Calculated properties

hexagonal Sc2PBi [P6_3/mmc, No. 194], Sb-on-Bi substitution, 1 out of 8 | HSE | substitution energy E_sub: -0.6 eV
ScCu6O8 [Fm-3m], neutral Cu interstitial, 60-atom cell, from the pure elements | LDA (remark: doubtful: it includes the strain energy of another functional's geometry) | E_form: 2.0 eV